Calculated properties

Nb₄ZnSnC₂ (P6̄m2, hexagonal), Zn_Sn× center, 32-atom cell, μ_i = μ_i(pure element) by optPBE-vdW (remark: doubtful: it includes the strain energy of another functional's geometry) → formation energy -0.52 eV
RhPt₈Al₂ (C2/m, monoclinic) by PET-OMat-S (machine-learned potential) → shear modulus (Hill average) 66.65 GPa, Young's modulus (Hill average) 181.5 GPa, Poisson's ratio (Hill average) 0.361, longitudinal speed of sound in a polycrystal 4.235 km/s, transverse speed of sound in a polycrystal 1.972 km/s, elastic Debye temperature 267.3 K
ordered TiMo₀.₅W₀.₅Ge₂Si₂ (C222, orthorhombic) by PET-OMAD-S (machine-learned potential) → formation energy -0.41 eV per atom
Ca₂CoC₂N₂ (Ibam, orthorhombic), Al_Co center, 1 in every 4 substituted by DFT-LDA → density of states within about 0.4 eV of the Fermi level 0.265 states/eV per atom
In₅AlP₅Sb (P3m1, trigonal), S_P center (site 2 of 5), 1 in every 15 substituted by OFR2 (remark: doubtful: it includes the strain energy of another functional's geometry) → substitution energy 0.22 eV
VWAsP (Pmn2₁, orthorhombic) by DFT (PBEsol) → theoretical band gap 0.00 eV
MnPt₄Pd₃ (I4/mmm, tetragonal), Va_Mn× center, 32 atoms per supercell by HSE06 hybrid DFT → density of states within about 0.4 eV of the Fermi level 0.593 states/eV per atom, spin polarisation near the Fermi level -28.37 %, net spin moment of the cell 24.35 μB, largest spin moment on one atom 4.372 μB
InGeO₃ (P3̄1m, trigonal), As_Ge center, 1 in every 6 substituted by vdW-DF3-opt2 → substitution energy 1.89 eV
TaIr (P4/mmm) by r²SCAN+SOC → density of states within about 0.4 eV of the Fermi level 0.746 states/eV per atom
Ti₂AgAl₃ (R3̄m, rhombohedral), Va_Ag× center, 24 atoms per supercell by HSE06 hybrid DFT (remark: doubtful) → net spin moment of the cell 8.749 μB, largest spin moment on one atom 1.208 μB
Sn3ZnO4 (Amm2) by HSE06+D3(BJ) → theoretical widest gap near the Fermi level 1.293 eV, theoretical gap between filled and empty levels 1.293 eV
PtCu₄ (I4/mmm, tetragonal), (101)-oriented surface, film thickness 10.8 Å by HSE06 hybrid DFT → theoretical band gap 0.00 eV